the reaction Al(CH3CH(CH2)CH3)* + H* → Al* + CH3CH(CH3)CH3* on Al/Ni-terminated NiAl(110) | optB88-vdW//rev-vdW-DF2 (remark: this method puts whole depositions too far uphill) | ΔE of reaction with adsorbates at infinite separation 0.45 eV
surface reaction cyclo[C(CHCH3)CHCHCHCH](ads) → cyclo[C(CHCH2)CHCHCHCH](ads) + H(ads) on Rh(111) | optB88-vdW//rev-vdW-DF2 (remark: not checked against measurements) | ΔE of reaction with adsorbates at infinite separation -0.04 eV
threefold-coordinated (sp²) amorphous BN, reaction B-N + HF → B-F + H-N of one molecule with one B-N bond, scission of a representative 1.44 Å bond, with 3 N around the attacked boron and 3 B around the leaving nitrogen, whose other bonds lie 104° and 120° from it | r2SCAN+rVV10 (remark: this method missed its lab check on reaction energies; the glass is a bond-switching model; the molecule falls apart with no barrier) | product-state energy with the free molecule plus empty glass as the zero of energy (negative = more stable) -0.87 eV
amorphous SiO2 with 4.1 OH per nm², reaction O-H* + RuCpEt(CO)2 → O-RuEt(CO)2* + CpH (RuCpEt(CO)2 = dicarbonyl(cyclopentadienyl)(ethyl)ruthenium), 1.45 nm² cell | ωB97M-V//r2SCAN+rVV10 (remark: not checked against measurements; one patch of a glass that a learned potential made; the reference surface relaxed to a lower form; the slab has a lower form) | reaction energy before product desorption, relative to the separated reactants 0.18 eV | ΔE_rxn (separated reactants → separated products) 1.22 eV | reaction energy between isolated reactants and isolated products, surface annealed 0.96 eV | product desorption energy 1.05 eV
the reaction SiH3I* → SiH3* + I* on Si-terminated TiSi(210) (axes b < c < a) | r2SCAN+rVV10//rev-vdW-DF2 (remark: not checked against measurements) | ΔE of reaction with adsorbates at infinite separation -0.10 eV
amorphous Al2O3 with 7.2 OH per nm², reaction O-H* + Mo(NtBu)2(NMe2)2 → O-Mo(NtBu)2(NMe2)* + HNMe2 (Mo(NtBu)2(NMe2)2 = bis(tert-butylimido)bis(dimethylamido)molybdenum) at a full inhibitor layer of ethanol (bound by EtOH + OH* → C2H5O* + H2O; 5.4 per nm²), less one molecule per cell,, 1.11 nm² cell | HSE06-D3(BJ)//r2SCAN+rVV10 (remark: not checked against measurements; one patch of a glass that a learned potential made; the slab has a lower form) | reaction energy before product desorption, relative to the separated reactants 0.64 eV | ΔE_rxn (separated reactants → separated products) 0.95 eV
decomposition of adsorbed COH to adsorbed OH and adsorbed atomic carbon on Si-terminated Mo5Si3(110) | optB88-vdW//rev-vdW-DF2 (remark: not checked against measurements) | ΔE of reaction with adsorbates at infinite separation -0.33 eV
SiCl3 transfer from adsorbed cyclo[CH(SiCl3)CHCHCHCH] to the Si-terminated PtSi(011) surface (indexed with b < a < c) to leave adsorbed Cp | optB88-vdW//rev-vdW-DF2 (remark: not checked against measurements) | ΔE of reaction with adsorbates at infinite separation 0.07 eV
RuCl(CO)2* → Ru(CO)2* + Cl* on the Al-terminated RuAl(100) surface | r2SCAN+rVV10//rev-vdW-DF2 (remark: this method puts whole depositions too far uphill) | ΔE of reaction with adsorbates at infinite separation -0.25 eV
bond cleavage in CH2N* yielding HCN* + H* on ε-TaN(10-11) terminated by N atoms | rev-vdW-DF2 (remark: not checked against measurements) | ΔE of reaction with adsorbates at infinite separation -0.72 eV
reaction MoI4* + SiH3* → MoI3* + SiH3I* on Si-terminated hexagonal MoSi2(10-11) | optB88-vdW//rev-vdW-DF2 (remark: this method puts whole depositions too far uphill; the surface itself rearranges) | ΔE of reaction with adsorbates at infinite separation 0.43 eV
pristine Cu(111), reaction RuCpEt(CO)2 → C9H9O2Ru* + H* (by C-H scission; RuCpEt(CO)2 = dicarbonyl(cyclopentadienyl)(ethyl)ruthenium), 0.88 nm² supercell | RPBE//r2SCAN+rVV10 (remark: not checked against measurements) | reaction energy before product desorption, relative to the separated reactants 1.96 eV
HF* + * → F* + H* on Al-terminated θ-CuAl2(001), with * a surface site | RPBE//rev-vdW-DF2 (remark: not checked against measurements) | ΔE of reaction with adsorbates at infinite separation -1.59 eV
the reaction AlH(Me-amd)* → Al(Me-amd)* + H* on Al/Sc-terminated Al3Sc(111), Me-amd: N,N'-dimethylacetamidinate | optB88-vdW//rev-vdW-DF2 (remark: this method puts whole depositions too far uphill) | ΔE of reaction with adsorbates at infinite separation 0.09 eV
amorphous Si3N4 with 4.3 NH2 and 4.3 NH per nm², reaction N-H* + Hf(OtBu)4 → N-Hf(OtBu)3* + tBuOH (Hf(OtBu)4 = tetrakis(tert-butoxo)hafnium) at a full inhibitor layer of acetic acid (bound by AcOH + NH2* → C2H3O2* + NH3; 4.3 per nm²), 1.16 nm² cell | rev-vdW-DF2//r2SCAN+rVV10 (remark: not checked against measurements; its edge-sharing tetrahedra may be unusually reactive; one patch of a glass that a learned potential made; the slab has a lower form) | ΔE_rxn (separated reactants → separated products) 1.46 eV
bare W(110), reaction Hf(NMe2)4 → C8H23HfN4* + H* (by C-H scission; Hf(NMe2)4 = tetrakis(dimethylamido)hafnium) at a full inhibitor layer of methanethiol (bound by MeSH → CH3S* + ½ H2; 8.1 per nm²), 1.48 nm² cell | r2SCAN+rVV10 (remark: not checked against measurements; a product has no bond to the surface, and might desorb) | reaction energy before product desorption, relative to the separated reactants 0.97 eV
surface step SiH4* + Cl* ⟶ SiH3* + HCl* on RuSi(110) with the CsCl structure and mixed Ru/Si termination | r2SCAN+rVV10//rev-vdW-DF2 (remark: not checked against measurements) | ΔE of reaction with adsorbates at infinite separation 0.80 eV
decomposition of surface-bound CH3CH to surface-bound CH3 and CH on aluminum-terminated Al3Ta(110) | optB88-vdW//rev-vdW-DF2 (remark: not checked against measurements) | ΔE of reaction with adsorbates at infinite separation 0.17 eV
a-HfO2 slab with 6.7 surface OH per nm², reaction O-H* + Hf(MeCp)2Me(OMe) → O-Hf(MeCp)2Me* + MeOH (Hf(MeCp)2Me(OMe) = methoxo(methyl)bis(methylcyclopentadienyl)hafnium) at a full inhibitor layer of bis(dimethylamino)dimethylsilane (bound by SiMe2(NMe2)2 + H* → SiC4H12N* + C2H7N; 1.7 per nm²), 1.19 nm² supercell | r2SCAN+rVV10 (remark: not checked against measurements; a product has no bond to the surface, and might desorb; a surface atom is drawn up, over an unknown barrier; one patch of a glass that a learned potential made) | reaction energy before product desorption, relative to the separated reactants 0.64 eV | ΔE_rxn (separated reactants → separated products) 1.72 eV
the reaction Ti(C2H5)I3* → Ti(C2H4)I3* + H* on Al-terminated γ-TiAl(110) | r2SCAN+rVV10//rev-vdW-DF2 (remark: this method puts whole depositions too far uphill; the slab's lower magnetic state isn't used) | ΔE of reaction with adsorbates at infinite separation 0.04 eV
pristine Mo(110), reaction nPrCOOH → C4H7O* + O* + H* (in which further bonds part too; nPrCOOH = butanoic acid), 1.12 nm² supercell | r2SCAN+rVV10 (remark: not checked against measurements; other bonds change too) | reaction energy before product desorption, relative to the separated reactants -4.62 eV
SiI3* → SiI2* + I* on the Si-terminated CoSi2(111) surface | RPBE//rev-vdW-DF2 (remark: not checked against measurements) | ΔE of reaction with adsorbates at infinite separation -0.42 eV
Si0.5Ge0.5(100)-(2×1), with one Cl on each dimer atom, etch step (*Si)2GeCl2 → the surface without it + GeCl2(g) (GeCl2 leaving; once the site has reacted with 1 Cl2), starting geometry around one Ge atom: Ge-Cl bonds of 2.14 and 2.24 Å, Ge-Si bonds of 2.37 and 2.46 Å, in a cell of 1.22 nm² | HSE06-D3(BJ)//r2SCAN+rVV10 (remark: not checked against measurements; includes the strain of a crowded layer; one random arrangement of the alloy) | reaction energy excluding product desorption 0.86 eV
amorphous Ta2O5 with 4.7 OH per nm², reaction O-[C4H12NSi]* + Hf(NMe2)4 → O-Hf(NMe2)3* + [C4H12NSi]NMe2 (Hf(NMe2)4 = tetrakis(dimethylamido)hafnium) at a full inhibitor layer of bis(dimethylamino)dimethylsilane (bound by SiMe2(NMe2)2 + H* → SiC4H12N* + C2H7N; 3.1 per nm²), less one molecule per cell,, 1.27 nm² cell | HSE06-D3(BJ)//r2SCAN+rVV10 (remark: not checked against measurements; one patch of a glass that a learned potential made; other bonds change too; the slab has a lower form) | reaction energy before product desorption, relative to the separated reactants 0.32 eV | ΔE_rxn (separated reactants → separated products) -0.49 eV
the reaction SiH2Cl2* → SiH2Cl* + Cl* on Si-terminated C49-TiSi2(021) (axes a < c < b) | RPBE//rev-vdW-DF2 (remark: not checked against measurements) | ΔE of reaction with adsorbates at infinite separation -0.82 eV
Si(111):H (1 H per top Si), etch step (*Si)3SiBr + HF(g) → (*Si)2SiBrF + *SiH (HF breaking the Si-Si back bond), 1.15 nm² surface cell | r2SCAN+rVV10 (remark: not checked against measurements; other bonds change too) | energy of the product state with respect to the non-interacting reactants -0.17 eV
reaction Ru(CH2C(CH)CH2)(cymene)* → Ru(cymene)* + CH2C(CH)CH2* on Ru(0001), cymene: p-cymene | RPBE//rev-vdW-DF2 (remark: this method puts whole depositions too far uphill) | ΔE of reaction with adsorbates at infinite separation -0.07 eV
decomposition of surface-bound CH3NH to surface-bound CH3 and NH on silicon-terminated TaSi2(10-12) | rev-vdW-DF2 (remark: not checked against measurements; the surface itself rearranges) | ΔE of reaction with adsorbates at infinite separation -0.72 eV
amorphous La2Si2O7 network, reaction La-O + H2O → La-OH + H-O of one molecule with one La-O bond, averaged over 3 representative bonds | r2SCAN+rVV10 (remark: this method missed its lab check on reaction energies; a learned potential made the glass; the search is unsure in glasses with a metal; many such bonds gave no path; at some sites the attacked bond doesn't fully break) | product-state energy with the free molecule plus empty glass as the zero of energy (negative = more stable) -0.19 eV
conversion of Mo(NH2)Br* and H* to Mo(NH2)* and HBr* on the mixed Mo–N termination of β-Mo2N(001) | optB88-vdW//rev-vdW-DF2 (remark: this method puts whole depositions too far uphill; the program warned about an electronic state) | ΔE of reaction with adsorbates at infinite separation 2.67 eV
C2H5* → C2H4* + H* on Al/Ir-terminated IrAl(110) | rev-vdW-DF2 (remark: not checked against measurements) | ΔE of reaction with adsorbates at infinite separation -0.64 eV
carbon-bridged OSG (SiCOH) with bridging CH2:O = 1:3 (model Si32C16O48H32), reaction Si-O + HBr → Si-Br + H-O of one molecule with one Si-O bond, at a typical Si–O–Si linkage of 158°, breaking bond 1.6 Å, target Si bonded to 4 O, leaving O to 2 Si | r2SCAN on r2SCAN+rVV10 geometries (remark: the same calculation in r2SCAN+rVV10 missed its lab check on reaction energies; the glass is a bond-switching model; the attacked bond doesn't fully break) | product-state energy with the free molecule plus empty glass as the zero of energy (negative = more stable) 1.49 eV